According to r2SCAN meta-GGA, BaCa2Au2 in Cmc21 has a permittivity at 633 nm (ε1) of -10 and a permittivity at 633 nm (ε2) of 8.7. According to r2SCAN meta-GGA, orthorhombic intermetallic LaAg7Ga5 in Imm2, no. 44 has a permittivity at 633 nm (ε1) of -18 and a permittivity at 633 nm (ε2) of 22. According to r2SCAN+rVV10, monoclinic Se1 Te5 Y6 in C2/m, no. 12 has a permittivity at 633 nm (ε1) of -2.6 and a permittivity at 633 nm (ε2) of 5.3. At the r2SCAN meta-GGA level, orthorhombic intermetallic NiRu3Al4 in Pmmm, no. 47 shows a permittivity at 633 nm (ε1) of 0.64 and a permittivity at 633 nm (ε2) of 13. At the r2SCAN meta-GGA level, tetragonal intermetallic Ba2Pd4Zn3Ga in P-4m2, no. 115 shows a permittivity at 633 nm (ε1) of -8.7 and a permittivity at 633 nm (ε2) of 14. At the r2SCAN meta-GGA level, Ca2Pd2P in C2/c shows a permittivity at 633 nm (ε1) of 3.0 and a permittivity at 633 nm (ε2) of 14. According to r2SCAN meta-GGA, hexagonal intermetallic DyMgAg in P-62m, no. 189 has a permittivity at 633 nm (ε1) of -11 and a permittivity at 633 nm (ε2) of 16. At the r2SCAN meta-GGA level, tetragonal intermetallic EuLuPd2 in P4/mmm, no. 123 shows a permittivity at 633 nm (ε1) of -7.1 and a permittivity at 633 nm (ε2) of 14. According to r2SCAN meta-GGA, tetragonal intermetallic HfZrCuIn in P4mm, no. 99 has a permittivity at 633 nm (ε1) of -3.1 and a permittivity at 633 nm (ε2) of 15. According to r2SCAN meta-GGA, TaRh2Pt3 in Fddd has a permittivity at 633 nm (ε1) of -8.7 and a permittivity at 633 nm (ε2) of 25. According to r2SCAN meta-GGA, orthorhombic Sc3InO (scandium indium oxide) in Cmcm, no. 63 has a permittivity at 633 nm (ε1) of 0.28 and a permittivity at 633 nm (ε2) of 21. At the r2SCAN meta-GGA level, monoclinic intermetallic In3GaSn in P21/m, no. 11 shows a permittivity at 633 nm (ε1) of -42 and a permittivity at 633 nm (ε2) of 25.